Calculated properties

We ran BLYP on iridium-site cadmium (CdIr) in iridium oxide (IrO$_{2}$) [Pa-3, No. 205] (1 of 16 replaced) (remark: doubtful: it includes the strain energy of another functional's geometry) and found that its substitution energy is 0.22 eV.
When the Sr$_{2}$IrAuIn$_{4}$(010) surface [Amm2, No. 38] (11.2-Å-thick slab) is calculated with GGA-PBEsol, the electronic DOS in a window of about ±0.2 eV centered on the Fermi energy is 0.657 states/eV per atom.
When TaNbZn6 [Pmm2] is calculated with rMS-RPBEl (remark: doubtful: it includes the strain energy of another functional's geometry), the TaZn$_{3}$–NbZn$_{3}$ mixing energy (P-6m2 endmembers as reference) is 0.740 meV per atom.
When mercury selenide (HgSe) [Pnma, No. 62] is calculated with mTASK, the electron effective mass is 0.29 mₑ. In the lab, HgSe (F-43m) shows an electron mass of 0.03 m_e (density-of-states).
We ran r²SCAN on the Y$_{4}$N$_{2}$S$_{2}$Se(010) surface [C2/m, No. 12] (3.8-Å-thick slab) and found that its conduction band minimum below the vacuum level is 3.01 eV.
We ran HSE on a (001) slab of calcium peroxide (CaO$_{2}$) [Immm, No. 71] (6.8-Å-thick slab) and found that its average nearest-neighbor distance is 1.763 angstrom, its vertical distance between the film's topmost and bottommost nuclei is 4.586 angstrom and its minimum distance between any two atoms is 1.464 angstrom.
When SrNi$_{2}$Ga$_{2}$ [P4/nmm, No. 129] is calculated with SevenNet-l3i5 (machine-learned potential), the bulk modulus B$_{0}$ is 81 GPa.
When In$_{2}$Al$_{6}$SnSb$_{7}$ [C2, No. 5] (closely spaced dopants) is calculated with HSE (remark: doubtful: it includes the strain energy of another functional's geometry), the defect pairing energy (negative when pairing is favourable) is -0.062 eV.
We ran r²SCAN on Pd substituting for Cu (site 2 of 3) in AgCu5 [Cmmm] (1 in 30) and found that its electronic DOS in a window of about ±0.4 eV centered on the Fermi energy is 0.281 states/eV per atom.
When the Pb$_{2}$CdSnSe$_{4}$(11-20) surface [R3m, No. 160] (4.2-Å-thick slab) is calculated with DFT-LDA, the conduction band minimum below the vacuum level is 3.81 eV.
When MgCuAs [P6$_{3}$mc, No. 186] is calculated with DFT-LDA (remark: doubtful: it includes the strain energy of another functional's geometry), the formation energy is -0.34 eV atom⁻¹.
When nickel-site gallium (GaNi) in PdNiGe [P4/nmm, No. 129] (12.5% Ga substitution) is calculated with r²SCAN, the electronic DOS in a window of about ±0.4 eV centered on the Fermi energy is 0.407 states/eV per atom.